DFT results

According to DFT (LDA), GaPt2Sr2Ge (P4mm, no. 99) has a calculated bandgap energy of 0.0 eV.
According to r²SCAN+D3(BJ)-ATM, Zn2ZrY (Fm-3m, no. 225) has an E_form of -0.3 eV/atom.
At the DFT (r2SCAN) level, CuInSrS3 (Cmcm, no. 63) shows a Hill shear modulus of 19.98 GPa, an E_Hill of 53.96 GPa, a VRH Poisson's ratio of 0.350, a longitudinal wave speed c_L in a polycrystal of 4.245 km/s and a v_t (polycrystal) of 2.039 km/s.
At the MACE-MPA-0 (machine-learned potential) level, MgMn3SeSTe2 (Pm) (remark: not the ground state) shows a compression modulus of 44 GPa.